According to r2SCAN+rVV10, a freestanding Hf₀.₅Zr₀.₅O₂ membrane with (001) faces and 8 cation layers, derived from the tetragonal P42/nmc polymorph (indexed on a 3.6 × 3.6 × 5.2 Å cell, Hf and Zr in alternate planes, in-plane lattice relaxed, with areas as cut, bare) (remark: this method missed its lab check; the film left that phase as it relaxed, and what it became depends on the search) has a deviation of the cation interplanar spacing d_1,2 from its bulk value (planes indexed from the surface, averaged over the two film surfaces) of -5.1 %, a deviation of the cation interplanar spacing d_2,3 from its bulk value (planes indexed from the surface, averaged over the two film surfaces) of 5.4 %, a deviation of the cation interplanar spacing d_3,4 from its bulk value (planes indexed from the surface, averaged over the two film surfaces) of -5.8 % and a deviation of the cation interplanar spacing d_4,5 from its bulk value (planes indexed from the surface, averaged over the two film surfaces) of 5.0 %.
At the r2SCAN+rVV10 level, a free-standing (100) film of 6 cation layers cut from polar orthorhombic (Pca21) ZrO2 (polar axis c, with 1 × (3 O replaced by 2 N) on each face per 26 Å² cell) (remark: not checked against measurements) shows an interlayer relaxation between cation layers 1 and 2 relative to the bulk (numbered from the surface with the higher vacuum level) of -7.1 %, an interlayer relaxation between cation layers 2 and 3 relative to the bulk (numbered from the surface with the higher vacuum level) of -0.9 %, an interlayer relaxation between cation layers 3 and 4 relative to the bulk (numbered from the surface with the higher vacuum level) of -0.1 %, an interlayer relaxation between cation layers 4 and 5 relative to the bulk (numbered from the surface with the higher vacuum level) of -0.9 % and an interlayer relaxation between cation layers 5 and 6 relative to the bulk (numbered from the surface with the higher vacuum level) of -7.2 %.
At the r2SCAN+rVV10 level, an M-phase (P21/c) HfO₂ (001) film with 5 layers of metal ions and vacuum on both sides (before adsorption) (remark: this method missed its lab check) shows a deviation of the cation interplanar spacing d_1,2 from its bulk value (planes indexed from the surface, averaged over the two film surfaces) of 1.7 % and a deviation of the cation interplanar spacing d_2,3 from its bulk value (planes indexed from the surface, averaged over the two film surfaces) of 1.5 %.
According to r2SCAN+rVV10, a freestanding anatase (I41/amd) TiO₂ (100) slab with 8 cation layers (2×1 cell, with 4 × (O replaced by 2 F) on each face per 72 Å² cell) (remark: not checked against measurements) has a deviation of the cation interplanar spacing d_1,2 from its bulk value (planes indexed from the surface, averaged over the two film surfaces) of 8.8 %, a deviation of the cation interplanar spacing d_2,3 from its bulk value (planes indexed from the surface, averaged over the two film surfaces) of -5.8 %, a deviation of the cation interplanar spacing d_3,4 from its bulk value (planes indexed from the surface, averaged over the two film surfaces) of 4.8 % and a deviation of the cation interplanar spacing d_4,5 from its bulk value (planes indexed from the surface, averaged over the two film surfaces) of -4.3 %.
At the r2SCAN+rVV10 level, an unsupported 6-cation-layer slab model of the (11-20) surface of α-Al₂O₃ (corundum, R-3c) (Miller indices referred to a 4.8 × 4.8 × 13.0 Å cell, 2 H₂O adsorbed per 36 Å² surface cell on each side) (remark: not checked against measurements) shows a deviation of the cation interplanar spacing d_1,2 from its bulk value (planes indexed from the surface, averaged over the two film surfaces) of 0.7 %, a deviation of the cation interplanar spacing d_2,3 from its bulk value (planes indexed from the surface, averaged over the two film surfaces) of 0.0 % and a deviation of the cation interplanar spacing d_3,4 from its bulk value (planes indexed from the surface, averaged over the two film surfaces) of 0.0 %.
At the r2SCAN+rVV10 level, a free-standing (01-11) film of 6 cation layers cut from hexagonal (P-3m1) La2O3 (indices based on a 3.9 × 3.9 × 6.1 Å unit cell, 2×1 supercell, coverage of 3 HCl per 55 Å² on each side) (remark: not checked against measurements; sensitive to the arrangement of H) shows an interlayer relaxation between cation layers 1 and 2 relative to the bulk (numbered from the surface with the higher vacuum level) of 1.6 %, an interlayer relaxation between cation layers 2 and 3 relative to the bulk (numbered from the surface with the higher vacuum level) of 1.7 %, an interlayer relaxation between cation layers 3 and 4 relative to the bulk (numbered from the surface with the higher vacuum level) of -0.5 %, an interlayer relaxation between cation layers 4 and 5 relative to the bulk (numbered from the surface with the higher vacuum level) of 1.7 % and an interlayer relaxation between cation layers 5 and 6 relative to the bulk (numbered from the surface with the higher vacuum level) of 1.8 %.
According to r2SCAN+rVV10, a substrate-free film of 8 cation planes cut parallel to (100) from a halite-type MgO crystal (Fm-3m) (2×2 cell, with 1 × (O replaced by 2 F) on each face per 35 Å² cell) (remark: not checked against measurements) has a deviation of the cation interplanar spacing d_1,2 from its bulk value (planes indexed from the surface, averaged over the two film surfaces) of 5.5 %, a deviation of the cation interplanar spacing d_2,3 from its bulk value (planes indexed from the surface, averaged over the two film surfaces) of -0.1 %, a deviation of the cation interplanar spacing d_3,4 from its bulk value (planes indexed from the surface, averaged over the two film surfaces) of 0.3 % and a deviation of the cation interplanar spacing d_4,5 from its bulk value (planes indexed from the surface, averaged over the two film surfaces) of 0.1 %.